Calculated properties

Formula	Space group	System	Method	Remark	Result
Co$_4$Ca$_4$B$_3$C	I4mm	-	SevenNet-0 (machine-learned potential)	-	v$_t$ (polycrystal) 2.621 km s⁻¹; Debye temperature from elastic constants 336.7 K
AuAgIn	P4/nmm	(001) surface, 8.7 Å film	PBEsol	-	electronic density of states near the Fermi level (within about 0.2 eV) 0.300 states/eV per atom
IrRuSr$_8$O$_{12}$	R$\bar{3}$	-	PBEsol	-	largest local spin magnetic moment μ$_{spin}$ 1.224 μ_B; ΔE$_{mix}$ vs. R$\bar{3}$c Sr$_4$IrO$_6$ and R$\bar{3}$c Sr$_4$RuO$_6$ -3.555 meV/atom
ZrHf$_2$S$_4$Se$_2$	P3m1	iodine atom occupying a selenium lattice site (next to 3 Hf), 1 in 8	HSE06+D3(BJ)	doubtful	net magnetic moment of the simulation cell (spin only) 0.499 μ_B; largest local spin magnetic moment μ$_{spin}$ 0.046 μ_B
CuBC4N4	P-43m	Al substituting for N, 1 in 16	DD-r2SCANH	-	calculated largest gap near E$_F$ 4.165 eV; calculated E$_{gap}$ (HOMO-LUMO) 4.165 eV; net magnetic moment of the simulation cell (spin only) 2 μ_B; largest local spin magnetic moment μ$_{spin}$ 0.819 μ_B
La3Pd5Si	C2/m	-	HSE06	-	electronic density of states near the Fermi level (within about 0.4 eV) 0.399 states/eV per atom
InCu$_4$Au$_4$	I4/m	(1 0 0) facet, 8.0 Å film	PBEsol	-	calculated VBM–CBM gap 0.00 eV
Ru$_3$MnNb$_2$	P4/mmm	-	r2SCAN	-	total magnetic moment per atom 0.77 μB/atom
Pt$_3$Ti$_4$	R$\bar{3}$	hafnium atom occupying a titanium lattice site (site 2 of 3), 1 in 16	r2SCAN	-	substitution energy 0.21 eV
Rh2Al3	P-3m1	(10-10) surface, 10.8 Å film	r2SCAN+SOC	-	calculated VBM–CBM gap 0.00 eV
EuH2	Pnma	(001) surface, 3.5 Å film	r2SCAN	-	electron affinity χ 2.09 eV
CoAgCl$_3$	-	neutral silver-site vacancy in a sheet, 20-atom cell	r2SCAN	not the ground state	net magnetic moment of the simulation cell (spin only) 13 μ_B; largest local spin magnetic moment μ$_{spin}$ 2.611 μ_B
Sn$_5$GeSi$_6$N$_{16}$	P1	-	HSE06	-	enthalpy of formation -0.40 eV per atom
lithium aluminum disulfide	I$\bar{4}$2d	-	BEEF-vdW	-	m$_e$* 0.45 m_0
Mo$_3$Ti$_2$	R$\bar{3}$m	vanadium atom occupying a molybdenum lattice site (8-fold site), 1 in 21	PBEsol	doubtful	net magnetic moment of the simulation cell (spin only) 0.927 μ_B
HgSb$_2$	I4$_1$/amd	(1 1 0) facet, 4.1 Å film	rMS-RPBEl	-	calculated VBM–CBM gap 0.73 eV
Sn$_3$CuAg$_{11}$Sb	Pmm2	neutral antimony antisite on the silver site (site 5 of 6), 32-atom cell	HSE06	-	electronic density of states near the Fermi level (within about 0.4 eV) 0.228 states/eV per atom
Ta4Nb2MoWCo4	Amm2	-	r2SCAN+rVV10	-	mean atomic volume 14.8 A^3/atom
LuAuIn	P-62m	(10-10) surface, 20.0 Å film	PBEsol	-	electronic density of states near the Fermi level (within about 0.2 eV) 0.407 states/eV per atom
MoTaS$_3$Te	P2/m	indium atom occupying a molybdenum lattice site, 1 in 4	rVV10	-	electronic density of states near the Fermi level (within about 0.4 eV) 0.512 states/eV per atom
ordered In$_{0.125}$Al$_{0.875}$N	Cm	neutral indium self-interstitial, 32-atom cell, from the pure elements	WC	doubtful: it includes the strain energy of another functional's geometry	E$_{form}$ 11.08 eV
BiSn$_6$In$_6$Cu$_8$Sb$_3$	Pm	-	HSE06	-	calculated VBM–CBM gap 0.00 eV
4H-ZnS	P63mc	Ni substituting for Zn (site 2 of 2), 1 in 16	r2SCAN	-	net magnetic moment of the simulation cell (spin only) 2 μ_B; largest local spin magnetic moment μ$_{spin}$ 1.379 μ_B
Au$_2$Pd$_3$Sr	P6/mmm	neutral strontium antisite on the gold site, 36-atom cell	PBEsol	-	electronic density of states near the Fermi level (within about 0.4 eV) 0.494 states/eV per atom